Simulation summary

Q: What does DFT (r2SCAN) give for BaSr₂Fe₄Ru₂Ge₆ [I4/mmm]?
A: The largest atomic magnetic moment is 2.79 μB, the saturation magnetization is 0.00 T, the magnitude of the spin polarisation of the Fermi-level density of states is 0.00 % and the energy by which FM order is favored over the best competing order is -68 meV per magnetic atom.

Task: estimate the r²SCAN+rVV10 result for the iron germanide Fe₇Ge [Im3̄m].
Answer: largest atomic magnetic moment 2.77 μB, saturation magnetization 2.22 T, magnitude of the spin polarisation of the Fermi-level density of states 12 % and energy by which FM order is favored over the best competing order 160 meV per magnetic atom

Task: estimate the DFT (r2SCAN) result for Sc₆MnNi intermetallic [P2₁/m].
Answer: largest atomic magnetic moment 3.50 μB, saturation magnetization 0.01 T, magnitude of the spin polarisation of the Fermi-level density of states 14 % and energy by which FM order is favored over the best competing order 5 meV per magnetic atom

Q: What does DFT-PBEsol give for the sodium calcium manganese silicide NaCa₃Mn₈Si₈ [P4/mmm]?
A: The largest atomic magnetic moment is 1.83 μB, the saturation magnetization is 0.00 T, the magnitude of the spin polarisation of the Fermi-level density of states is 0.00 % and the energy by which FM order is favored over the best competing order is -19 meV per magnetic atom.